Computed values

crystal; symmetry; method; remark; average volume per atom [Å^3/atom]
Pb5SnS6; #123; optPBE-vdW; -; 27.1
CoFeAl4; #123; DFT (r2SCAN); doubtful; 12.6